First-principles data

| formula | space group | functional | Poisson's coefficient ν |
|---|---|---|---|
| Mn5Ga2Al | I4/mmm | DFT-r2SCAN | 0.18 |